Computed values

HSE run on HfNi2Si2 (space group I4/mmm), As substituting for Si, 1 in 18 finished: substitution energy E_sub = 0.4 eV
r²SCAN run on Bi2FeO6 (space group P42/mnm), point defect Si_Bi, 1 out of 8 finished: substitution energy E_sub = -4.1 eV
r²SCAN run on BaPd2Al3 (space group P6/mmm), Cu substituting for Pd, 1 in 12 finished: substitution energy E_sub = 1.1 eV
BEEF-vdW run on Ru2LaMgGe2 (space group P4mm), point defect Ag_Ru, 1 out of 8 (remark: doubtful: it includes the strain energy of another functional's geometry) finished: substitution energy E_sub = 1.5 eV
HSE run on B2 RuSi, point defect Sc_Ru, 1 out of 16 finished: substitution energy E_sub = 3.0 eV
r²SCAN run on LuLiC2O6 (space group R-3), point defect Zn_Li, 1 out of 4 finished: substitution energy E_sub = 4.9 eV
r²SCAN run on A15 SnNb3 (space group Pm-3n), point defect Hf_Nb, 1 out of 24 finished: substitution energy E_sub = 0.1 eV
r2SCAN+rVV10 run on Co6FeP4 (space group P-6m2), point defect Pt_Co (4-fold site), 1 out of 18 (remark: not the ground state; doubtful: it includes the strain energy of another functional's geometry) finished: substitution energy E_sub = 0.6 eV
GGA-PBEsol run on Nb2AsP (space group C2), Zr substituting for Nb (site 3 of 5), 1 in 16 (remark: doubtful) finished: substitution energy E_sub = -0.3 eV
LDA run on Na3CrH6 (space group R-3), Cd substituting for Cr, 1 in 7 (remark: doubtful: it includes the strain energy of another functional's geometry) finished: substitution energy E_sub = 2.4 eV
PET-OMAD-S (machine-learned potential) run on Sc2GeSb2Te7 (space group P-3m1), P substituting for Te (next to 3 Sc), 1 in 21 (remark: doubtful: it includes the strain energy of another functional's geometry) finished: substitution energy E_sub = 1.0 eV
r2SCAN+D3(BJ) run on TiZrTe4 (space group P2/m), point defect Sc_Ti, 1 out of 4 finished: substitution energy E_sub = -1.2 eV
PET-OMat-S (machine-learned potential) run on ScCuGe (space group P31m), Sn substituting for Ge (next to 3 Cu and 6 Sc), 1 in 9 finished: substitution energy E_sub = 0.9 eV
PET-OMat-S (machine-learned potential) run on TiS3 (space group P21/m), point defect In_S (site 1 of 3), 1 out of 24 (remark: doubtful: it includes the strain energy of another functional's geometry) finished: substitution energy E_sub = 0.3 eV
PET-OMat-S (machine-learned potential) run on Zn4FeHf (space group F-43m), point defect Ta_Hf, 1 out of 4 finished: substitution energy E_sub = 1.3 eV
GGA-PBEsol run on Al5GaPAs5 (space group Pmm2), point defect Si_P, 1 out of 4 finished: substitution energy E_sub = 2.0 eV